DFT results

According to HSE06 on r2SCAN geometries, an O atom (bonded to 2 Ga and 1 Zn; 2.78 Å from the defect) at an O vacancy holding one H (charge +1; as H on metal; the missing O was bonded to 2 Ga and 2 Zn; nearest metals Zn at 1.6 Å, Zn at 2.2 Å, Ga at 2.3 Å, Ga at 2.6 Å and Ga at 3.5 Å) in melt-quenched amorphous InGaZnO4 (quench rate 3 K/ps) (remark: such values missed their lab check; a learned potential made the glass) has a ¹⁷O quadrupolar coupling constant C_Q of 4.89 MHz. According to LAK on r2SCAN geometries, an O atom (bonded to 2 Ga and 1 Zn; 3.49 Å from the defect) at interstitial H (charge +1; as a hydroxyl; nearest metals Zn at 2.3 Å, Zn at 2.4 Å, Ga at 2.5 Å, In at 2.9 Å and In at 2.9 Å) in amorphous 2:1:3 indium-gallium-zinc oxide (remark: such values missed their lab check; a learned potential made the glass) has a ¹⁷O quadrupolar coupling constant C_Q of 3.53 MHz. According to LAK on r2SCAN geometries, an O atom (bonded to 3 In and 1 Zn; 2.91 Å from the defect) at interstitial H (charge +1; as a hydroxyl; nearest metals In at 2.6 Å, In at 2.6 Å, In at 2.7 Å, In at 2.8 Å and In at 2.8 Å) in amorphous ternary oxide containing indium and zinc in a mole ratio of 1 to 1 (remark: such values missed their lab check; a learned potential made the glass; includes a lasting rearrangement of the glass; the sign means little, as η is near 1) has a ¹⁷O quadrupolar coupling constant C_Q of 2.85 MHz. At the DFT-r2SCAN level, an O atom (bonded to 2 In and 1 Ga at 1.81 to 2.11 Å) (the lower in coupling of 2 such) in amorphous 1:2:1 indium-gallium-zinc oxide (pristine, quenched model 2) (remark: such values missed their lab check; a learned potential made the glass) shows a ¹⁷O quadrupolar coupling constant C_Q of 5.03 MHz and an asymmetry parameter η of the electric field gradient tensor of 0.15.